Formula, Symmetry, Theory, Remark, Formation energy [eV per atom], lab value
Mo3N, P6322, r2SCAN meta-GGA, -, -0.21, -
Sn2Cd2P3Sb, C2, PET-OMAD-S (machine-learned potential), -, -0.04, -
HgPb3Te4, R3m, MACE-MPA-0 (machine-learned potential), -, -0.23, -
MnCo4Al2In, Pmmm, r2SCAN meta-GGA, doubtful, -0.22, -
NbTa2CN2, Cm, HSE06 hybrid DFT, doubtful: it includes the strain energy of another functional's geometry, -0.96, -
W3C2, R-3c, r2SCAN+SOC, -, 0.08, -
LuSH, P-6m2, r2SCAN meta-GGA, -, -1.72, -
Cd2GeSiP4, I-4, DFT-LDA, doubtful: it includes the strain energy of another functional's geometry, -0.14, -
LuCaNaH6, P-6, r2SCAN meta-GGA, -, -0.62, -
BiGaS2, P2/c, optB88-vdW, doubtful: it includes the strain energy of another functional's geometry, -0.55, -
LiH3O2, C2/m, PBEsol+D3, -, -1.49, "formation enthalpy = -188.77 kcal/mol (single crystal, 298 K)"
InRh2Ru, Fm-3m, HSE06 hybrid DFT, -, -0.24, -
Sc2SnSe4, R-3m, r2SCAN meta-GGA, doubtful: it includes the strain energy of another functional's geometry, -1.45, -
Al2Cu2Se3S, C2, GGA-PBEsol, -, -0.66, -
Au9Pt2Li, P-3m1, DFT-LDA, -, -0.12, -
Ge3TeSe8, R-3m, r2SCAN-L, doubtful: it includes the strain energy of another functional's geometry, -0.08, -
ZnCdGe2As4, I-4, r2SCAN meta-GGA, -, -0.18, -
GaZrSc, I4mm, PET-OMat-S (machine-learned potential), -, -0.38, -
Sn2AgCsO3, C2, GGA-PBEsol, -, -1.02, -
KBC, P-6m2, mBEEF, -, 0.21, -
Mg3Cd2STe4, R3m, GGA-PBEsol, -, -0.67, -
Mg2Ge2PSb3, C2, HSE06 hybrid DFT, -, -0.18, -
PtRhIrTi, Pmmm, HSE06 hybrid DFT, -, -0.93, -
AlGa3InN5, Imm2, GGA-PBEsol, -, -0.60, -
NbPt3S8, P-3m1, DFT-LDA, doubtful: it relaxed to a cell whose proportions differ from the given one's by over 8%, -0.58, -
Ta4NiAl, I422, rMS-RPBEl, -, -0.16, -
Mg4NaAs3, R-3m, GGA-PBEsol, -, -0.59, -
Al2GaInN4, Pmm2, rev-vdW-DF2, doubtful: it includes the strain energy of another functional's geometry, -0.91, -
SnY6SiC2, Fm-3m, r2SCAN+SOC, -, -0.72, -
Al8CuTi2, P4/mmm, r2SCAN meta-GGA, -, -0.31, -
Al4NP3, Amm2, GGA-PBEsol, -, -0.59, -
Cd4MgSe5, R3m, DFT-LDA, doubtful: it includes the strain energy of another functional's geometry, -0.66, -